diamond cubic Si [Fd-3m], Al on Si's site next to interstitial Ni, charge 0, spin 1/2, about Cs symmetry, nucleus: Si with 1 Ni at 2.31 Å, 3 Si at 2.34 to 2.37 Å and 1 Al at 2.56 Å, 2.31 Å from the atom with the most spin, mean of 2 alike by PBEsol on HSE06 geometries (remark: the isotropic part lacks core polarization) → Si-29 contact hyperfine constant -5.95 MHz, ²⁹Si anisotropic HFCC A_aniso (A∥ = A_iso + 2A_aniso) -9.20 MHz
beta-trisilicon tetranitride, Fe substitutional on Si, charge -1, spin 5/2, about Cs symmetry, nucleus: Si with 4 N at 1.68 to 1.75 Å, 3.01 Å from the atom with the most spin, mean of 3 alike by r2SCAN on HSE06 geometries (remark: the isotropic part lacks core polarization) → Si-29 contact hyperfine constant -2.73 MHz, ²⁹Si anisotropic HFCC A_aniso (A∥ = A_iso + 2A_aniso) -0.51 MHz
3C-SiC [F-43m], interstitial N, 3C polytype, charge +2, spin 1/2, about C2v symmetry, nucleus: Si with 4 C at 1.86 to 1.89 Å, 4.38 Å from the atom with the most spin, mean of 4 alike by HSE (remark: the isotropic part lacks core polarization) → Si-29 contact hyperfine constant -4.98 MHz, ²⁹Si anisotropic HFCC A_aniso (A∥ = A_iso + 2A_aniso) -1.05 MHz